Simulation summary

Calculations on Pt2InF8 [C2/m] (+1% biaxial strain in the (010) plane) with DFT-r2SCAN yield a lattice parameter a of 8.528 Å, a b of 6.934 Å, a unit-cell parameter c of 5.845 Å, a mass per unit volume of 6.411 g cm⁻³, a mean nearest-neighbour distance of 1.982 Å and a minimum distance from Pt to its nearest neighbors of 1.933 Å.
Calculations on orthorhombic Zr$_2$ZnN [Cmcm] with r2SCAN+D3(BJ)+SOC yield a V/N of 15.4 Å^3/atom.
Calculations on tetragonal CuAu$_2$In [P4/mmm] with r2SCAN+rVV10 yield a V/N of 16.8 Å^3/atom.
With PET-OMat-S (machine-learned potential), we obtain for cubic Zn$_3$PdCu$_4$ [Im$\bar{3}$m] (remark: doubtful: the cell and its end members may not have kept one structure) an excess enthalpy over a mechanical mixture of Pm$\bar{3}$m PdCu and Pm$\bar{3}$m ZnCu of -39.90 meV atom⁻¹.
With DFT-PBEsol, we obtain for tetragonal SrAgPd$_2$Ga [I$\bar{4}$m2] a V/N of 20.4 Å^3/atom.
Calculations on Zr2Al3 [P4/m] with HISS+SOC yield a V/N of 18.5 Å^3/atom.
With DFT-PBEsol, we obtain for tetragonal Ag$_2$ZnCl$_4$ [I$\bar{4}$2m] a lattice parameter a of 5.964 Å, a unit-cell parameter c of 10.44 Å, a mass per unit volume of 3.782 g cm⁻³, a mean nearest-neighbour distance of 2.345 Å and an Ag–neighbour distance averaged over the 4 closest atoms of 2.545 Å.
Calculations on rhombohedral SrZnC$_2$O$_6$ [R$\bar{3}$] ((10$\bar{1}$0) in-plane biaxial strain of +1.5%) with DFT-PBEsol (remark: without LO-TO splitting) yield a top zone-centre optical mode of 1400 cm⁻¹.
With DFT-PBEsol, we obtain for cubic CsKHgTe [F$\bar{4}$3m] (remark: without LO-TO splitting) a top zone-centre optical mode of 88 cm⁻¹.
With DFT-HSE06, we obtain for trigonal InAl$_4$BP$_6$ [P3m1] (constrained to the InAl$_4$BAs$_6$ lattice) a computed minimum direct energy gap of 0.871 eV.
Calculations on PbMgSSe [C2/m] with PET-OMat-S (machine-learned potential) yield a lowest zone-centre optic mode frequency (negative when imaginary) of 31.44 cm⁻¹.
With DFT-PBEsol, we obtain for trigonal Sc$_2$O$_2$S [P$\bar{3}$m1] (-3% uniaxial deformation along [0001]) a computed band-gap energy of 2.14 eV.
Calculations on orthorhombic Cs$_3$TaSe$_2$Po$_2$ [Fmm2] with DFT-PBEsol (remark: doubtful) yield a direction-averaged hole mass m$_h$ (harmonic mean) of 1.063 m_0.
Calculations on tetragonal Ti$_2$PtIrCu$_2$Al$_2$ [P$\bar{4}$m2] with SG4 yield a computed band-gap energy of 0.00 eV.
Calculations on tetragonal Sb$_4$AlN$_5$ [I$\bar{4}$m2] with DFT-r2SCAN yield a computed band-gap energy of 0.00 eV.
Calculations on tetragonal TiCuZn [P4mm] with DFT-r2SCAN yield a ΔH$_f$ of -0.10 eV atom⁻¹.